{"compound": "symmetric Σ19 [-111] (532) tilt boundary of BCC tungsten", "method": "DFT-r2SCAN", "remark": "not checked against measurements", "reversible work of separation into plain, relaxed crystal faces [J m-2]": 5.32, "ideal work of cleavage of the bulk crystal on the GB planes [J m-2]": 7.62}
{"compound": "F⁻ production by DEA to gas-phase SiFClI2 with SiClI2 as the neutral fragment", "method": "ωB97M-V//ωB97X-D3(BJ)", "remark": "not checked against measurements", "reaction threshold energy from thermochemistry at 0 K [eV]": 2.99}
{"compound": "Mn at the Σ3 (112)[1-10] symmetric tilt grain boundary in fcc Ir", "system": "one solute atom per 0.72 nm²", "method": "RPBE", "remark": "the same calculation in r2SCAN missed its lab check", "energy change on moving the solute from a substitutional site in bulk Ir to the most stable segregation site [eV]": -0.04}
{"compound": "dissociation of adsorbed CHCHC(O)CHCC into adsorbed CCHC(O)CHCC and H on Rh(211)", "method": "r²SCAN+rVV10//rev-vdW-DF2", "remark": "the same calculation in rev-vdW-DF2 missed its lab check; the slab's lower magnetic state isn't used", "activation barrier relative to the adsorbed reactant [eV]": 0.52}
{"compound": "bare W(110) versus amorphous Si3N4 with 4.3 NH2 and 4.3 NH per nm²", "system": "initial uptake of MoF6 after the inhibitor bis(dimethylamino)dimethylsilane (100 Pa; a full layer wherever it stays), p_precursor = 10 Pa", "method": "transition-state theory on optB88-vdW//r²SCAN+rVV10 (no better than guessing on published processes)", "remark": "r2SCAN+rVV10 missed its lab check on sticking probabilities; first steps on ideal surfaces, not a film's selectivity; one patch of a glass that a learned potential made; the limits are for a further step that takes 1 s or no time; the slab has a lower form; this approach missed its lab check on selectivity; uptake on W(110) may be too high", "lower bound on log10(r_uptake on W(110) / r_uptake on Si3N4) at 550 °C": 1.4, "upper limit of the common logarithm of the uptake rate on W(110) divided by that on Si3N4, 550 °C": 2.4}
{"compound": "gas-phase reaction tmeda → 2 CH3N(CH2)CH3", "system": "tmeda: tetramethylethylenediamine", "method": "a collision-limit estimate on PBE0-D3(BJ) with Lindemann falloff", "remark": "not checked against measurements", "upper-limit log10 k (k in s⁻¹) at 300 °C with 100 Pa of N2 as bath gas": -4.6}
{"compound": "OH-covered wurtzite ZnO(0001) with 5.6 bridging OH groups per nm²", "system": "reaction O-H* + WF6 → O-WF5* + HF (first ligand exchange), periodic surface cell, 1.08 nm²", "method": "transition-state theory on rev-vdW-DF2//r²SCAN+rVV10", "remark": "r2SCAN+rVV10 missed its lab check on barriers; a higher saddle may lie on the way; a more strongly bound state lies off this path; other bonds change too; the polar slab has an unscreened field", "log10(k/s⁻¹) from the adsorbed state at 100 °C": -8.2, "log10(k/s⁻¹) from the adsorbed state at 200 °C": -4.0, "log10(k/s⁻¹) from the adsorbed state at 300 °C": -1.3, "log10(k/s⁻¹) from the adsorbed state at 400 °C": 0.7}
{"compound": "a-InGaZnO4 containing one V_O (cooling rate = 3 K/ps)", "method": "DFT-r2SCAN", "remark": "a learned potential made the glass; probably too shallow; leaves out levels buried in the valence band; some of its traps are shallow in r2SCAN, and may ionise in a larger cell", "standard deviation among sites of the filled Kohn-Sham defect level, charge state 0 [eV]": 0.30}
{"compound": "(-111)-oriented monoclinic HfO2 after surface hydroxylation (2.3 × 10¹⁴ terminal and 2.3 × 10¹⁴ bridging OH groups/cm²)", "system": "Ti atom (bonded to 4 Cl, and to O of the surface) of intact adsorbed TiCl4, coverage = 0.76/nm2", "method": "r²SCAN on r²SCAN+rVV10 geometries", "remark": "a bond of the surface opens; less sure, as electrons probably drifted into a level that the hole pulls down", "Bader charge on Ti in the core-hole state, including the charge of the hole [e]": 1.83, "gain in QTAIM electron population of the adsorbate due to the core hole (exaggerates the charge transfer)": 0.53}
{"compound": "the gas-phase dissociative ionization e⁻ + AuMe(C2H4) → AuMe + C2H4⁺ + 2 e⁻", "method": "ωB97M-V//ωB97X-D3(BJ)", "remark": "not checked against measurements", "reaction threshold energy from thermochemistry at 0 K [eV]": 11.47}
{"compound": "product complex of the gas-phase ligand exchange RhCp(CO)2 + AlH3 → RhH(CO)2 + AlH2Cp", "system": "2S+1 = 1", "method": "ωB97X-D3(BJ)", "d(Rh–C) for the bond broken by the reaction [Å]": 3.74, "MBO of the Rh–C bond that breaks in the reaction": 0.00, "d(Al–H) for the bond broken by the reaction [Å]": 1.84, "MBO of the Al–H bond that breaks in the reaction": 0.39, "rhodium–hydrogen distance for the bond that the reaction forms [Å]": 1.67, "MBO of the Rh–H bond that forms in the reaction": 0.50}
{"compound": "6-atom Ir nucleus on a substrate-free MoS2 monolayer with one S vacancy for every 16 top S sites", "system": "no reaction with the surface", "method": "rev-vdW-DF2", "remark": "the same calculation in r2SCAN+rVV10 missed its lab check; the flat form isn't level", "energy of the heaped or upright form less the flat-lying form [eV]": -1.37}
{"compound": "amorphous oxide with a metal composition of In:Ga:Zn = 10:1:1", "system": "O atom (bonded to 2 In and 1 Zn; to 3 In and 1 Zn without the defect; 3.00 Å from the defect) at an O vacancy holding one H (charge +1; as H on metal; the missing O was bonded to 3 In; nearest metals In at 2.1 Å, In at 2.3 Å, In at 2.4 Å, In at 2.9 Å and Zn at 3.2 Å)", "method": "LAK on r²SCAN geometries", "remark": "such values missed their lab check; a learned potential made the glass", "¹⁷O NMR quadrupolar coupling parameter C_Q [MHz]": 3.94}
{"compound": "Al3Sc", "space_group": "Pm-3m", "system": "N migration by the interstitial mechanism", "method": "r²SCAN+rVV10 on rescaled r²SCAN geometries", "remark": "not checked against measurements", "migration barrier for 3D diffusion without ZPE correction [eV]": 1.10, "3D diffusion barrier with r2SCAN zero-point correction [eV]": 1.09}
{"compound": "Al vacancy on Li-terminated L12 Al3Li(100)", "system": "surface reconstructed within the as-cleaved cell, lowest-energy structure found", "method": "DFT-r2SCAN", "remark": "not checked against measurements; this form of the face wouldn't be stable in equilibrium", "E_f^eff at 300 °C (relative to stoichiometric bulk) [eV]": -0.11}
{"compound": "conversion of Ta(NH2)Br4* + H* to Ta(NH2)Br3* + HBr* on the N termination of ε-TaN(10-11)", "method": "harmonic transition-state theory on rev-vdW-DF2", "remark": "this method missed its lab check on barriers; a reactant or product has no intact minimum", "log10(k_rev/s⁻¹) at 300 °C, per site at unit coverages": -3.2}
{"compound": "single chlorine adatom on the clean (001) face of tetragonal W2N isostructural with β-Mo2N", "method": "RPBE", "remark": "not checked against measurements; the surface is metastable, as it has a lower form", "adatom binding energy relative to the free atom (negative = bound) [eV]": -3.800}
{"compound": "Ag3O", "space_group": "P-31m", "method": "DFT-r2SCAN", "length of lattice vector a [Å]": 5.322, "lattice constant c [Å]": 4.972, "expt.": "a = 5.32, c = 4.95 Å"}
{"compound": "dissociation step *Rh(CH3)(PF3)2 → *Rh(PF3)2 + *CH3 on the (110) facet of RhAl terminated by both Al and Rh", "method": "rev-vdW-DF2", "length of the breaking Rh-C bond in the transition state [Å]": 2.76, "modulus of the imaginary harmonic frequency of the transition structure on a rigid slab [cm-1]": 73, "net charge on the adsorbate at the saddle point (Bader partitioning) [e]": -1.12, "ZPE correction to the forward barrier [eV]": -0.06}
{"compound": "(Mg, Nb)-codoped w-GaN with Mg on 4.17% and Nb on 2.08% of cation sites", "system": "stress-free, Ga45Mg2NbN48 SQS supercell, one configuration", "method": "r²SCAN+rVV10", "mass density [g/cm³]": 5.984, "effective frequency of polar phonons polarised perpendicular to c [cm-1]": 549, "effective polar phonon frequency (∥ c) [cm-1]": 520}
{"compound": "β-trisilicon tetranitride", "space_group": "P63/m", "system": "Mg(Si)–O(N) complex, ground-state structure at each charge state q", "method": "DD-r²SCAN", "remark": "not checked against measurements", "transition level ε(0/1+) measured from the VBM [eV]": 0.57, "d(ET − EV)/dp, +1/0 level [meV/GPa]": -4, "d[EC − ε(+1/0)]/dP [meV/GPa]": 18}
{"compound": "bare Ru(0001) versus methylated amorphous SiO2 (a model of SiOCH), with 2.8 Si-CH3 and 1.4 OH per nm²", "system": "initial uptake of (1,3-cyclohexadiene)(p-cymene)ruthenium after the inhibitor bis(dimethylamino)dimethylsilane (100 Pa; a full layer wherever it stays), p_precursor = 10 Pa", "method": "transition-state theory on optB88-vdW//r²SCAN+rVV10 (no better than guessing on published processes)", "remark": "r2SCAN+rVV10 missed its lab check on sticking probabilities; first steps on ideal surfaces, not a film's selectivity; one patch of a glass that a learned potential made; the limits are for a further step that takes 1 s or no time; the slab may have a lower form; this approach missed its lab check on selectivity; uptake on Ru(0001) may be too high; uptake on SiOCH is rough", "lower bound on log10(r_uptake on Ru(0001) / r_uptake on SiOCH) at 150 °C": -5.7, "lower bound on log10(r_uptake on Ru(0001) / r_uptake on SiOCH) at 250 °C": -4.6, "lower bound on log10(r_uptake on Ru(0001) / r_uptake on SiOCH) at 350 °C": -3.7, "upper limit of the common logarithm of the uptake rate on Ru(0001) divided by that on SiOCH, 150 °C": -3.9, "upper limit of the common logarithm of the uptake rate on Ru(0001) divided by that on SiOCH, 250 °C": -3.0, "upper limit of the common logarithm of the uptake rate on Ru(0001) divided by that on SiOCH, 350 °C": -1.3}
{"compound": "the gas-phase abstraction In(CH3)3 + H → In(CH2)(CH3)2 + H2", "method": "r²SCAN-D4//ωB97X-D3(BJ)", "remark": "the same calculation in ωB97M-V missed its lab check on activation energies", "enthalpy of the doublet transition state relative to the separated reactants at 298 K [kJ mol⁻¹]": 3.8}
{"compound": "H-terminated Si(001)-(2×1)", "system": "reaction SiH4(g) + H* → SiH3* + H2(g) (exchange with a surface group; the two bonds swap partners) at a surface Ge atom next to Ge, periodic surface cell, 2.36 nm²", "method": "ωB97M-V//r²SCAN+rVV10", "remark": "not checked against measurements", "barrier height referenced to the adsorbed state [eV]": 2.72, "ETS − E(separated reactants) [eV]": 2.46, "Eb,rev referenced to the adsorbed products [eV]": 2.73, "effective energy barrier including the desorption step (largest climb from any state to any later state) [eV]": 2.72}